DFT results

Within r2SCAN+U, defect pyrochlore RbFe2F6 is found to have a calculated band gap of 0.89 eV.